Simulation summary

Within HSE, Co replacing Al in tetragonal Pt$_3$Al [P4/mbm] (1 out of 8) is found to have an electronic density of states near the Fermi level (within about 0.4 eV) of 0.433 states/eV per atom, a spin polarization near the Fermi level of -0.53 % and a max. atomic spin moment m$_s$ of 2.589 μ_B.
Within HSE, a (100) slab of triclinic Nb$_4$Ru$_5$Ir [P$\bar{1}$] (8.9 Å thick) is found to have a computed E$_{gap}$ of 0.00 eV.
Cl replacing Se (site 2 of 3) in monoclinic ordered HfSe$_{1.5}$Te$_{0.5}$ [Pm] (1 out of 12) was studied in HSE06+D3(BJ) (remark: doubtful: it includes the strain energy of another functional's geometry), where its energy of substitution equals -0.19 eV.
Within r²SCAN+SOC, a (100) slab of tetragonal CaIr$_2$In$_7$ [I4/mmm] (9.1 Å thick) is found to have a vacuum work function of 4.09 eV.
The (100) surface of Zr4NiS8 [C2/m] (4.2 Å film) was studied in HSE, where its electronic density of states near the Fermi level (within about 0.2 eV) equals 0.229 states/eV per atom.
Neutral antisite Co on the Ir sublattice in monoclinic IrCo$_3$Ni$_4$ [C2/m] (32-atom cell, μ$_i$ = μ$_i$(pure element)) was studied in r²SCAN, where its ΔE$_f$ equals -0.30 eV.
Within r²SCAN, a neutral O-site vacancy in rhombohedral AcScO$_3$ [R$\bar{3}$c] (supercell size: 40 atoms) is found to have an average nearest-neighbor outward relaxation at the defect site of -0.004 Å and a largest host-atom relaxation distance of 0.270 Å.
Within r²SCAN, a neutral Pd-on-Cu antisite in CoPd9Cu2 [P4/mmm] (48-atom cell) (remark: not the ground state) is found to have an average nearest-neighbor outward relaxation at the defect site of 0.031 Å and a largest host-atom relaxation distance of 0.035 Å.
tetragonal Cs$_4$CaF$_5$ [I4/m] was studied in SevenNet-l3i5 (machine-learned potential) (remark: without LO-TO splitting), where its top zone-centre optical mode equals 325 1/cm.
Li substituting for Pd in delta-Pd2Al3 [P-3m1] (1 in 18) was studied in r²SCAN, where its lattice constant a equals 4.222 Å, its c equals 5.157 Å, its avg. dopant–NN distance (11 neighbors) equals 2.687 Å and its relative change in volume per atom equals 0.137 %.
Within v2-sregTM, P substituting for N (site 4 of 6) in TiTa3W2N6 [P3m1] (5.56% P) is found to have an electronic density of states near the Fermi level (within about 0.4 eV) of 0.350 states/eV per atom, a spin polarization near the Fermi level of -9.18 %, a total spin moment m$_s$ of the cell of 1.325 μ_B and a max. atomic spin moment m$_s$ of 0.275 μ_B.
A (10$\bar{1}$0) slab of trigonal Sr$_2$Ni$_4$GeSi [P$\bar{3}$m1] (10.5 Å thick) was studied in r²SCAN, where its vacuum work function equals 3.26 eV.
Within PET-OMat-S (machine-learned potential), monoclinic Mo$_2$Mn$_2$VCo [C2/m] is found to have a mean atomic volume of 12.7 Å³/atom.
A (100) slab of tetragonal Hf$_4$VN$_4$ [I4/m] (3.4 Å thick) was studied in r²SCAN, where its vacuum work function equals 2.72 eV.
Within r²SCAN, a neutral Se vacancy in Cd6SSe2Te3 [C222] (24-atom cell) is found to have an average nearest-neighbor outward relaxation at the defect site of 0.030 Å and a largest host-atom relaxation distance of 0.788 Å.
Ba replacing K in orthorhombic KHgC$_2$N$_2$I [Cmcm] (1 out of 6) was studied in GGA-PBEsol (remark: doubtful), where its energy of substitution equals -0.72 eV.
Within PET-OMat-S (machine-learned potential), tetragonal Ni$_8$BC$_3$ [P422] is found to have a mean atomic volume of 8.7 Å³/atom.
Neutral antisite Mn on the Cu sublattice in tetragonal Mn$_3$CuAl$_4$ [P4/mmm] (32-atom cell, μ$_i$ = μ$_i$(pure element)) was studied in r²SCAN, where its ΔE$_f$ equals 0.33 eV.
Pb substituting for Nb in Nb3Te4 [P63/m] (1 in 12) was studied in GGA-PBEsol, where its electronic density of states near the Fermi level (within about 0.4 eV) equals 0.476 states/eV per atom.
Neutral antisite Cu on the Nb sublattice in tetragonal Nb$_2$MoCu [P4/mmm] (supercell size: 32 atoms) was studied in HISS, where its electronic density of states near the Fermi level (within about 0.4 eV) equals 0.567 states/eV per atom.
Hf replacing Nb (site 1 of 3) in trigonal Nb$_3$WSi$_2$C$_6$ [P3m1] (1 out of 9) was studied in HSE (remark: doubtful: it includes the strain energy of another functional's geometry), where its energy of substitution equals -0.53 eV.
Within r²SCAN, a slab cut parallel to the (100) plane of HfGeTe (~10 Å thick, outermost Ge replaced by Pb) is found to have an electronic density of states near the Fermi level (within about 0.2 eV) of 0.307 states/eV per atom.
Within AM05, the MgLaAu₂Zn₂ (101̄0) surface [P3̄m1] (15.5 Å film) (remark: doubtful: it includes the strain energy of another functional's geometry) is found to have a specific surface energy of 1.50 J m-2.
Within HSE, rhombohedral FeCuAs₂O₆ [R3] (remark: doubtful: the cells may be in different spin or electronic states, so their differences needn't come from the stated change) is found to have a max. atomic spin moment m$_s$ of 3.911 μ_B.
Within r²SCAN+rVV10, Sc replacing vanadium (next to 4 Se and 2 Te) in monoclinic Mo$_2$V$_2$Se$_7$Te [Cm] (1 out of 4) (remark: doubtful: it includes the strain energy of another functional's geometry) is found to have an energy of substitution of -0.59 eV.
orthorhombic Ca$_2$Bi$_2$O$_7$ [Imma] was studied in HSE, where its computed largest eigenvalue gap in the neighborhood of the Fermi level equals 2.033 eV and its computed highest occupied to lowest unoccupied eigenvalue gap equals 2.033 eV.
A (110) slab of tetragonal CaYS$_2$ [P4/mmm] (8.3 Å thick) was studied in GGA-PBEsol, where its electronic density of states near the Fermi level (within about 0.2 eV) equals 0.267 states/eV per atom.
Within r²SCAN+D3(BJ), a (110) slab of monoclinic CsBeCl$_3$ [C2/m] (20.9 Å thick) (remark: doubtful: it includes the strain energy of another functional's geometry) is found to have a specific surface energy of 0.19 J m-2.
Hg replacing Zn in tetragonal Mg$_2$ZnO$_3$ [P4$_2$/mmc] (1 out of 8) was studied in r²SCAN, where its lattice constant a equals 5.585 Å, its c equals 5.652 Å, its avg. dopant–NN distance (4 neighbors) equals 2.230 Å and its relative change in volume per atom equals 1.647 %.
Within AM05, vanadium replacing Mo (site 4 of 5) in trigonal Ta$_2$WMo$_5$N$_8$ [P3m1] (dopant: V, 20%) is found to have an electronic density of states near the Fermi level (within about 0.4 eV) of 0.344 states/eV per atom.
Within MS-B86bl, orthorhombic WRuCuNi [Pmmm] is found to have an electronic density of states near the Fermi level (within about 0.4 eV) of 0.700 states/eV per atom.
monoclinic AlInSe$_5$ [Cc] was studied in r²SCAN+D3(BJ), where its electron effective mass m* equals 0.36 m₀.